DFT (r2SCAN) predicts that Cu₄GaPd₇ (space group P3̄m1, trigonal) has a states at the Fermi level per eV per atom of its element (Pd 4d) of 0.34, a states at the Fermi level per eV per atom of its element (Cu 3d) of 0.13, a states at the Fermi level per eV per atom of its element (Ga 4s) of 0.092 and a states at the Fermi level per eV per atom of its element (Ga 4p) of 0.28.

DFT (r2SCAN) gives Cu₄MnScZn₂ (space group P4/mmm, tetragonal) a states at the Fermi level per eV per atom of its element (Sc 3d) of 1.06, a states at the Fermi level per eV per atom of its element (Mn 3d) of 0.59, a states at the Fermi level per eV per atom of its element (Cu 3d) of 0.094 and a states at the Fermi level per eV per atom of its element (Zn 3d) of 0.010.

DFT (r2SCAN) gives Ac2Fe3CoSi4 (space group P-4m2) a states at the Fermi level per eV per atom of its element (Ac 6d) of 0.40, a states at the Fermi level per eV per atom of its element (Ac 5f) of 0.090, a states at the Fermi level per eV per atom of its element (Fe 3d) of 0.83, a states at the Fermi level per eV per atom of its element (Co 3d) of 0.53 and a states at the Fermi level per eV per atom of its element (Si 3p) of 0.17.

DFT (r2SCAN) gives ScTa2Mn9 (space group R-3m) a states at the Fermi level per eV per atom of its element (Sc 3d) of 0.55, a states at the Fermi level per eV per atom of its element (Ta 5d) of 0.74 and a states at the Fermi level per eV per atom of its element (Mn 3d) of 0.50.

DFT (r2SCAN) gives Al₇GaLa₂ (space group P4̄m2, tetragonal) a states at the Fermi level per eV per atom of its element (La 5d) of 0.81, a states at the Fermi level per eV per atom of its element (La 4f) of 0.18, a states at the Fermi level per eV per atom of its element (Ga 4s) of 0.080, a states at the Fermi level per eV per atom of its element (Ga 4p) of 0.14 and a states at the Fermi level per eV per atom of its element (Al 3p) of 0.21.

DFT (r2SCAN) gives AgRhSr₆ (space group P3̄1c, trigonal) a states at the Fermi level per eV per atom of its element (Sr 4d) of 0.66, a states at the Fermi level per eV per atom of its element (Rh 4d) of 0.11 and a states at the Fermi level per eV per atom of its element (Ag 4d) of 0.019.

DFT (r2SCAN) predicts that Ru5PdAl6 (space group Immm) has a states at the Fermi level per eV per atom of its element (Ru 4d) of 1.17, a states at the Fermi level per eV per atom of its element (Pd 4d) of 0.21 and a states at the Fermi level per eV per atom of its element (Al 3p) of 0.14.

DFT (r2SCAN) gives HfPt₅Sb (space group P4/mmm, tetragonal) a states at the Fermi level per eV per atom of its element (Hf 5d) of 0.34, a states at the Fermi level per eV per atom of its element (Pt 5d) of 0.28, a states at the Fermi level per eV per atom of its element (Sb 5s) of 0.12 and a states at the Fermi level per eV per atom of its element (Sb 5p) of 0.23.

DFT (r2SCAN) predicts that S₄Sc₂YZr (space group P2/m, monoclinic) has a states at the Fermi level per eV per atom of its element (Y 4d) of 0.56, a states at the Fermi level per eV per atom of its element (Sc 3d) of 0.82, a states at the Fermi level per eV per atom of its element (Zr 4d) of 1.36 and a states at the Fermi level per eV per atom of its element (S 3p) of 0.081.

DFT (r2SCAN) gives AlCa₂O₆Ti (space group P2₁/c, monoclinic) a states at the Fermi level per eV per atom of its element (Ca 3d) of 0.054, a states at the Fermi level per eV per atom of its element (Al 3p) of 0.007, a states at the Fermi level per eV per atom of its element (Ti 3d) of 0.018 and a states at the Fermi level per eV per atom of its element (O 2p) of 0.63.

DFT (r2SCAN) gives As₄NiPd (space group P2₁/c, monoclinic) a states at the Fermi level per eV per atom of its element (Ni 3d) of 0.18, a states at the Fermi level per eV per atom of its element (Pd 4d) of 0.069, a states at the Fermi level per eV per atom of its element (As 4s) of 0.020 and a states at the Fermi level per eV per atom of its element (As 4p) of 0.21.

DFT (r2SCAN) gives Ni4GaAl3 (space group R3) a states at the Fermi level per eV per atom of its element (Ni 3d) of 0.33, a states at the Fermi level per eV per atom of its element (Ga 4s) of 0.030, a states at the Fermi level per eV per atom of its element (Ga 4p) of 0.20 and a states at the Fermi level per eV per atom of its element (Al 3p) of 0.19.

DFT (r2SCAN) predicts that CFeMnSc₂Si₂ (space group Cm, monoclinic) has a states at the Fermi level per eV per atom of its element (Sc 3d) of 0.45, a states at the Fermi level per eV per atom of its element (Mn 3d) of 0.65, a states at the Fermi level per eV per atom of its element (Fe 3d) of 0.51, a states at the Fermi level per eV per atom of its element (Si 3p) of 0.17 and a states at the Fermi level per eV per atom of its element (C 2p) of 0.12.

DFT (r2SCAN) predicts that Sc2Pd3Si4 (space group Cmce) has a states at the Fermi level per eV per atom of its element (Sc 3d) of 0.74, a states at the Fermi level per eV per atom of its element (Pd 4d) of 0.26 and a states at the Fermi level per eV per atom of its element (Si 3p) of 0.26.

DFT (r2SCAN) predicts that AgEu (space group Pnma, orthorhombic) has a states at the Fermi level per eV per atom of its element (Eu 5d) of 0.78, a states at the Fermi level per eV per atom of its element (Eu 4f) of 0.26 and a states at the Fermi level per eV per atom of its element (Ag 4d) of 0.032.

DFT (r2SCAN) predicts that Fe₃Ir₄W (space group C2/m, monoclinic) has a states at the Fermi level per eV per atom of its element (W 5d) of 0.64, a states at the Fermi level per eV per atom of its element (Fe 3d) of 0.59 and a states at the Fermi level per eV per atom of its element (Ir 5d) of 0.49.

r²SCAN+rVV10 gives Ba2Au5Sb3 (space group Ibam) a states at the Fermi level per eV per atom of its element (Ba 5d) of 0.36, a states at the Fermi level per eV per atom of its element (Au 5d) of 0.092, a states at the Fermi level per eV per atom of its element (Sb 5s) of 0.033 and a states at the Fermi level per eV per atom of its element (Sb 5p) of 0.43.

r²SCAN+U predicts that CuO₆Rh₃ (space group Cmmm, orthorhombic) has a states at the Fermi level per eV per atom of its element (Cu 3d) of 0.021, a states at the Fermi level per eV per atom of its element (Rh 4d) of 0.83 and a states at the Fermi level per eV per atom of its element (O 2p) of 0.27.

DFT (r2SCAN) predicts that Au₄GeInSb₂ (space group Fmmm, orthorhombic) has a states at the Fermi level per eV per atom of its element (Au 5d) of 0.12, a states at the Fermi level per eV per atom of its element (In 5s) of 0.15, a states at the Fermi level per eV per atom of its element (In 5p) of 0.42, a states at the Fermi level per eV per atom of its element (Ge 4s) of 0.054, a states at the Fermi level per eV per atom of its element (Ge 4p) of 0.93 and a states at the Fermi level per eV per atom of its element (Sb 5s) of 0.046.

DFT (r2SCAN) predicts that BaSr3Zn8 (space group P3m1) has a states at the Fermi level per eV per atom of its element (Ba 5d) of 0.90, a states at the Fermi level per eV per atom of its element (Sr 4d) of 0.78 and a states at the Fermi level per eV per atom of its element (Zn 3d) of 0.007.

DFT (r2SCAN) predicts that Ti4AsTe5 (space group C2/m) has a states at the Fermi level per eV per atom of its element (Ti 3d) of 0.88, a states at the Fermi level per eV per atom of its element (As 4s) of 0.003, a states at the Fermi level per eV per atom of its element (As 4p) of 0.026, a states at the Fermi level per eV per atom of its element (Te 5s) of 0.005 and a states at the Fermi level per eV per atom of its element (Te 5p) of 0.16.

DFT (r2SCAN) gives LaMgSrZn (space group F4̄3m, cubic) a states at the Fermi level per eV per atom of its element (Sr 4d) of 0.60, a states at the Fermi level per eV per atom of its element (La 5d) of 1.21, a states at the Fermi level per eV per atom of its element (La 4f) of 0.15 and a states at the Fermi level per eV per atom of its element (Zn 3d) of 0.007.

DFT (r2SCAN) gives BiSi₂Y₅ (space group I4/mcm, tetragonal) a states at the Fermi level per eV per atom of its element (Y 4d) of 0.91, a states at the Fermi level per eV per atom of its element (Si 3p) of 0.18, a states at the Fermi level per eV per atom of its element (Bi 6s) of 0.008 and a states at the Fermi level per eV per atom of its element (Bi 6p) of 0.070.

DFT (r2SCAN) predicts that Nb₅Ta₄W₂ (space group P1̄, triclinic) has a states at the Fermi level per eV per atom of its element (Ta 5d) of 1.01, a states at the Fermi level per eV per atom of its element (Nb 4d) of 0.98 and a states at the Fermi level per eV per atom of its element (W 5d) of 0.68.

DFT (r2SCAN) gives AmNa₂S₃ (space group C2/m, monoclinic) a states at the Fermi level per eV per atom of its element (Am 6d) of 0.047, a states at the Fermi level per eV per atom of its element (Am 5f) of 0.93 and a states at the Fermi level per eV per atom of its element (S 3p) of 0.20.

DFT (r2SCAN) gives MgSr₆Zn₂ (space group Immm, orthorhombic) a states at the Fermi level per eV per atom of its element (Sr 4d) of 0.85 and a states at the Fermi level per eV per atom of its element (Zn 3d) of 0.004.

DFT (r2SCAN) gives La₃MgZn₈ (space group R3m, rhombohedral) a states at the Fermi level per eV per atom of its element (La 5d) of 0.86, a states at the Fermi level per eV per atom of its element (La 4f) of 0.11 and a states at the Fermi level per eV per atom of its element (Zn 3d) of 0.009.

DFT (r2SCAN) predicts that CaSn₄Sr₂Zn₃ (space group P4̄m2, tetragonal) has a states at the Fermi level per eV per atom of its element (Sr 4d) of 0.17, a states at the Fermi level per eV per atom of its element (Ca 3d) of 0.13, a states at the Fermi level per eV per atom of its element (Zn 3d) of 0.007, a states at the Fermi level per eV per atom of its element (Sn 5s) of 0.043 and a states at the Fermi level per eV per atom of its element (Sn 5p) of 0.29.

DFT (r2SCAN) gives Co₂MnPt₈ (space group C2/m, monoclinic) a states at the Fermi level per eV per atom of its element (Mn 3d) of 0.22, a states at the Fermi level per eV per atom of its element (Co 3d) of 0.79 and a states at the Fermi level per eV per atom of its element (Pt 5d) of 0.64.

DFT (r2SCAN) gives Mo₃Nb₂V₂ (space group C2/m, monoclinic) a states at the Fermi level per eV per atom of its element (Nb 4d) of 0.55, a states at the Fermi level per eV per atom of its element (V 3d) of 0.96 and a states at the Fermi level per eV per atom of its element (Mo 4d) of 0.41.

DFT (r2SCAN) gives MgAgGa6 (space group Cmmm) a states at the Fermi level per eV per atom of its element (Ag 4d) of 0.061, a states at the Fermi level per eV per atom of its element (Ga 4s) of 0.10 and a states at the Fermi level per eV per atom of its element (Ga 4p) of 0.31.

DFT (r2SCAN) gives C₂GaInZr₄ (space group P6̄m2, hexagonal) a states at the Fermi level per eV per atom of its element (Zr 4d) of 0.44, a states at the Fermi level per eV per atom of its element (In 5s) of 0.032, a states at the Fermi level per eV per atom of its element (In 5p) of 0.14, a states at the Fermi level per eV per atom of its element (Ga 4s) of 0.025, a states at the Fermi level per eV per atom of its element (Ga 4p) of 0.15 and a states at the Fermi level per eV per atom of its element (C 2p) of 0.035.